Calculated properties

* HfZrTiTe3Se3 (Cm, monoclinic): SevenNet-0 (machine-learned potential) (remark: doubtful: it includes the strain energy of another functional's geometry) energy of mixing ΔE_mix (reference states: HfZrTiTe6 and HfZrTiSe6, both in space group Cm) -11.26 meV/atom